Simulation summary

MoCu3Te4 in P-43m, cubic, neutral Te vacancy (VTe), 32-atom host supercell, chemical potentials taken from the elemental phases
functional: HSE
remark: doubtful: it includes the strain energy of another functional's geometry
formation energy E_f: 2.69 eV

RhCu4Al5, (110) slab, slab thickness ca. 9 Å, Miller indices {310} referred to the underlying cubic lattice
functional: HSEsol
workfunction: 4.26 eV

Ir4Al in I4/m, tetragonal
functional: optPBE-vdW
c33: 386.9 GPa
c44: 166.1 GPa
VRH Poisson's ratio: 0.300
longitudinal wave velocity of the polycrystalline aggregate: 4.978 km/s
polycrystalline shear wave velocity: 2.660 km/s
Debye temperature Θ_D from the average sound velocity: 362.0 K

Ga8RhSe7 in P-3m1, trigonal, dopants far apart
functional: r²SCAN+D3(BJ)
calculated largest E_g near the Fermi energy: 0.947 eV
calculated E_LUMO − E_HOMO: 0.000 eV